1. cubic ScRu3C [No. 221], (111) single crystal, transport along [10-1], fully diffuse surface scattering (p = 0): r²SCAN + a Boltzmann size-effect model (remark: not checked against measurements; its bulk resistivity comes from a calculation that missed its lab check) thin-film resistivity at 295 K (5 nm thick) 25.1 μΩ cm, thin-film resistivity at 295 K (10 nm thick) 19.1 μΩ cm, thin-film resistivity at 295 K (20 nm thick) 16.0 μΩ cm
2. tetragonal pentatungsten trisilicide [No. 140], Fuchs–Sondheimer p = 0, no grain-boundary scattering, averaged over orientations: r²SCAN+SOC + a Boltzmann size-effect model (remark: not checked against measurements; its bulk resistivity comes from a calculation that missed its lab check) thin-film resistivity at 295 K (5 nm thick) 79.2 μΩ cm, thin-film resistivity at 295 K (10 nm thick) 70.4 μΩ cm, thin-film resistivity at 295 K (20 nm thick) 66.3 μΩ cm, thin-film resistivity at 295 K (50 nm thick) 64.0 μΩ cm
3. tetragonal MgAl2 [No. 141], Fuchs–Sondheimer p = 0, no grain-boundary scattering, averaged over orientations: RPBE + a Boltzmann size-effect model (remark: not checked against measurements; its bulk resistivity comes from a calculation that missed its lab check) thin-film resistivity at 295 K (5 nm thick) 13.7 μΩ cm, thin-film resistivity at 295 K (10 nm thick) 10.2 μΩ cm, thin-film resistivity at 295 K (20 nm thick) 8.32 μΩ cm, thin-film resistivity at 295 K (50 nm thick) 7.18 μΩ cm
4. B19 WIr [Pmma], (110) top surface, current along [001], single crystal with fully diffuse surfaces: r²SCAN + a Boltzmann size-effect model (remark: not checked against measurements; its bulk resistivity comes from a calculation that missed its lab check) thin-film resistivity at 295 K (5 nm thick) 20.4 μΩ cm, thin-film resistivity at 295 K (10 nm thick) 16.0 μΩ cm, thin-film resistivity at 295 K (20 nm thick) 13.7 μΩ cm
5. hexagonal CaNi2Si [No. 194], Fuchs–Sondheimer p = 0, no grain-boundary scattering, averaged over orientations: PBEsol + a Boltzmann size-effect model (remark: not checked against measurements; its bulk resistivity comes from a calculation that missed its lab check) thin-film resistivity at 295 K (5 nm thick) 34.7 μΩ cm, thin-film resistivity at 295 K (10 nm thick) 26.1 μΩ cm, thin-film resistivity at 295 K (20 nm thick) 21.5 μΩ cm, thin-film resistivity at 295 K (50 nm thick) 18.8 μΩ cm
6. tetragonal YAu2Si2 [No. 139], Fuchs–Sondheimer p = 0, no grain-boundary scattering, averaged over orientations: r²SCAN + a Boltzmann size-effect model (remark: not checked against measurements; its bulk resistivity comes from a calculation that missed its lab check) thin-film resistivity at 295 K (5 nm thick) 34.8 μΩ cm, thin-film resistivity at 295 K (10 nm thick) 26.7 μΩ cm, thin-film resistivity at 295 K (20 nm thick) 22.3 μΩ cm, thin-film resistivity at 295 K (50 nm thick) 19.8 μΩ cm
7. tetragonal ScCu2 [No. 139], (110) surface orientation, in-plane transport direction orthogonal to [1-10], no grain boundaries, purely diffuse surface scattering: r²SCAN + a Boltzmann size-effect model (remark: not checked against measurements; its bulk resistivity comes from a calculation that missed its lab check) thin-film resistivity at 295 K (5 nm thick) 32.0 μΩ cm, thin-film resistivity at 295 K (10 nm thick) 23.5 μΩ cm, thin-film resistivity at 295 K (20 nm thick) 18.9 μΩ cm
8. Li2PtIn [F-43m], (111) top surface, current in that plane and perpendicular to [10-1], single crystal with fully diffuse surfaces: r²SCAN + a Boltzmann size-effect model (remark: not checked against measurements; its bulk resistivity comes from a calculation that missed its lab check) thin-film resistivity at 295 K (5 nm thick) 17.4 μΩ cm, thin-film resistivity at 295 K (10 nm thick) 13.2 μΩ cm, thin-film resistivity at 295 K (20 nm thick) 10.9 μΩ cm